rhombohedral Ag3 Si2 (#166)
functional: r²SCAN+SOC
energy of formation: 0.33 eV per atom

tetragonal C6 V5 Zr1 (#123)
functional: GGA-PBEsol
energy of formation: -0.47 eV per atom